DFT-PBEsol predicts that Zr2Si2SeS in P4mm has a Hill shear modulus of 77.07 GPa, a Young's modulus E in the Hill approximation of 190.0 GPa, a highest Γ-point phonon frequency of the simulation cell of 403.6 cm-1, a Poisson's ratio from the Hill-averaged bulk and shear moduli of 0.233, a polycrystalline longitudinal sound velocity of 6.301 km/s and a S-wave velocity of the polycrystalline material of 3.720 km/s.
PET-OMat-S (machine-learned potential) gives Ru3RhAl4 in Cmmm a Hill shear modulus of 101.4 GPa, a Young's modulus E in the Hill approximation of 258.9 GPa, a Poisson's ratio from the Hill-averaged bulk and shear moduli of 0.277, a polycrystalline longitudinal sound velocity of 6.458 km/s, a S-wave velocity of the polycrystalline material of 3.585 km/s and a Θ_D (elastic) of 498.9 K.
hybrid DFT (HSE06) predicts that AlFeO3 in Amm2 (remark: not the ground state; doubtful) has a Hill shear modulus of 49.52 GPa, a Young's modulus E in the Hill approximation of 135.4 GPa, a Poisson's ratio from the Hill-averaged bulk and shear moduli of 0.367, a polycrystalline longitudinal sound velocity of 7.651 km/s, a S-wave velocity of the polycrystalline material of 3.503 km/s and a Θ_D (elastic) of 532.3 K.
PET-OMat-S (machine-learned potential) gives Be2Si2PSb3 in C2 a Hill shear modulus of 43.63 GPa, a Young's modulus E in the Hill approximation of 107.0 GPa, a Poisson's ratio from the Hill-averaged bulk and shear moduli of 0.227, a polycrystalline longitudinal sound velocity of 5.358 km/s, a S-wave velocity of the polycrystalline material of 3.185 km/s and a Θ_D (elastic) of 370.8 K.
DFT (r2SCAN) gives MgZnGeSe2S2 in C2 a Hill shear modulus of 23.10 GPa, a Young's modulus E in the Hill approximation of 58.32 GPa, a highest Γ-point phonon frequency of the simulation cell of 365.9 cm-1, an E_mix (ref. MgZnGeS4 and MgZnGeSe4, both I-4) of 5.756 meV per atom, a Poisson's ratio from the Hill-averaged bulk and shear moduli of 0.262 and a polycrystalline longitudinal sound velocity of 4.294 km/s.
PET-OMAD-S (machine-learned potential) predicts that iridarsenite (IrAs2) has a Hill shear modulus of 94.04 GPa, a Young's modulus E in the Hill approximation of 234.2 GPa, a Poisson's ratio from the Hill-averaged bulk and shear moduli of 0.245, a polycrystalline longitudinal sound velocity of 5.075 km/s, a S-wave velocity of the polycrystalline material of 2.948 km/s and a Θ_D (elastic) of 375.1 K.
PET-OMat-S (machine-learned potential) predicts that RhAl3 in Pm-3n has a Hill shear modulus of 84.31 GPa, a Young's modulus E in the Hill approximation of 209.9 GPa, a total-energy difference E − E_P63/mmc of 40.24 meV per atom, a Poisson's ratio from the Hill-averaged bulk and shear moduli of 0.245, a polycrystalline longitudinal sound velocity of 6.951 km/s and a S-wave velocity of the polycrystalline material of 4.040 km/s.
MACE-MPA-0 (machine-learned potential) gives MgLa2Y in P4mm a Hill shear modulus of 17.99 GPa, a Young's modulus E in the Hill approximation of 45.50 GPa, an elastic stiffness constant C11 of 53.83 GPa, an elastic stiffness constant C12 of 14.35 GPa, an elastic stiffness constant C13 of 28.87 GPa and an elastic stiffness constant C33 of 37.94 GPa.
MACE-MPA-0 (machine-learned potential) gives Co3InAl2 in P4/mmm a Hill shear modulus of 84.98 GPa, a Young's modulus E in the Hill approximation of 216.4 GPa, an elastic stiffness constant C11 of 256.0 GPa, an elastic stiffness constant C12 of 108.8 GPa, an elastic stiffness constant C13 of 123.7 GPa and an elastic stiffness constant C33 of 210.2 GPa.
PET-OMat-S (machine-learned potential) predicts that Be2CdS2Se in Cmc21 has a Hill shear modulus of 36.81 GPa, a Young's modulus E in the Hill approximation of 94.36 GPa, a Poisson's ratio from the Hill-averaged bulk and shear moduli of 0.282, a polycrystalline longitudinal sound velocity of 5.443 km/s, a S-wave velocity of the polycrystalline material of 3.000 km/s and a Θ_D (elastic) of 376.3 K.
SOGGA gives Cd5SnS4Se2 in P-3m1 a Hill shear modulus of 33.13 GPa, a Young's modulus E in the Hill approximation of 87.11 GPa, an elastic stiffness constant C11 of 121.3 GPa, an elastic stiffness constant C12 of 55.34 GPa, an elastic stiffness constant C13 of 59.76 GPa and an elastic stiffness constant C33 of 112.3 GPa.
MACE-MPA-0 (machine-learned potential) predicts that ordered Cd0.2Mg0.6Zn0.2S0.2Te0.8 in Cm has a Hill shear modulus of 14.98 GPa, a Young's modulus E in the Hill approximation of 39.99 GPa, a highest Γ-point phonon frequency of the simulation cell of 312.2 cm-1, an E_mix (ref. CdZn4STe4 and CdMg4STe4, both Imm2) of -0.788 meV per atom, a Poisson's ratio from the Hill-averaged bulk and shear moduli of 0.334 and a polycrystalline longitudinal sound velocity of 3.804 km/s.
MACE-MPA-0 (machine-learned potential) gives Ti4TaCu3 in P4/mmm a Hill shear modulus of 27.16 GPa, a Young's modulus E in the Hill approximation of 75.93 GPa, an elastic stiffness constant C11 of 151.8 GPa, an elastic stiffness constant C12 of 95.06 GPa, an elastic stiffness constant C13 of 118.9 GPa and an elastic stiffness constant C33 of 151.1 GPa.
MACE-MPA-0+D3(BJ) (machine-learned potential) predicts that HfZrTiS6 in Cm has a Hill shear modulus of 25.59 GPa, a Young's modulus E in the Hill approximation of 64.47 GPa, a highest Γ-point phonon frequency of the simulation cell of 343.4 cm-1 and a Poisson's ratio from the Hill-averaged bulk and shear moduli of 0.260.
PET-OMAD-S (machine-learned potential) gives Mo3Ru5 in P-6m2 a Hill shear modulus of 108.5 GPa, a Young's modulus E in the Hill approximation of 290.0 GPa, an elastic stiffness constant C11 of 433.4 GPa, an elastic stiffness constant C12 of 256.6 GPa, an elastic stiffness constant C13 of 188.4 GPa and an elastic stiffness constant C33 of 533.9 GPa.
PET-MAD-S 1.6 (machine-learned potential) predicts that AgCuAl in Ama2 has a Hill shear modulus of 42.30 GPa, a Young's modulus E in the Hill approximation of 112.2 GPa, a Poisson's ratio from the Hill-averaged bulk and shear moduli of 0.326, a polycrystalline longitudinal sound velocity of 4.620 km/s, a S-wave velocity of the polycrystalline material of 2.346 km/s and a Θ_D (elastic) of 322.6 K.